Calculated properties

Formula; Space group; Theory; Remark; Result
trigonal HgO3Sb; P-31m; hybrid DFT (HSE06); -; calculated minimum vertical gap between the valence and conduction bands 2.14 eV
rhombohedral potassium bismuth telluride KBiTe2; R-3m; hybrid DFT (HSE06); -; "calculated minimum vertical gap between the valence and conduction bands 1.87 eV; crystal density 5.66 g/cm^3"
IrTeI; C2/m; hybrid DFT (HSE06); -; calculated minimum vertical gap between the valence and conduction bands 1.45 eV
rhombohedral barium thulium bismuth oxide Ba2TmBiO6; R-3; DFT-PBE; 4f levels left out; calculated minimum vertical gap between the valence and conduction bands 1.87 eV